Ti<sub>4</sub>CaBa<sub>3</sub>O<sub>12</sub> in No. 25 by r²SCAN => formation energy -3.40 eV atom⁻¹